Se (C2221, No. 20), +0.5% uniaxial deformation along [100] by GW (G0W0 from PBE) => calculated energy gap 1.5 eV [experiment: unstrained Se (P3121): band gap = 1.79 eV]
In4As3Sb (P-4m2) by MS1 => calculated energy gap 0.0 eV
Ba2FeO5 (I4mm), spins parallel by SCAN+rVV10 => calculated energy gap 0.0 eV
In2Au2Sn3 (I4/mmm, No. 139), +0.5% uniaxial deformation along [010] by DFT-r2SCAN => calculated energy gap 0.0 eV
IrMn (P4/mmm, No. 123), shear strain of +2.4% between the [110] and [001] directions by WC => calculated energy gap 0.0 eV
UAs2 (Pnma, No. 62) by DFT-PBEsol => calculated energy gap 0.0 eV [experiment: UAs2 (P4/nmm): band gap = 0 eV (a metal, no gap)]
Mn2PtCu8 (C2/m, No. 12) by PBEsol+DMFT (remark: not the ground state) => calculated energy gap 0.0 eV
SmFe2C2 (I4/mmm, No. 139), +3% (100) biaxial strain, out-of-plane dimension fixed by DFT-PBEsol => calculated energy gap 0.0 eV
Lu4AsTe3 (Cmmm, No. 65) by WC => calculated energy gap 0.0 eV
Fe2MnB2 (P4/mbm, No. 127) by HISS => calculated energy gap 0.0 eV
Mg7S5Se2 (R-3m, No. 166) by DFT-HSE06 => calculated energy gap 2.9 eV
Cs2SrZn2S4 (C2/m, No. 12) by DFT (LDA) => calculated energy gap 2.2 eV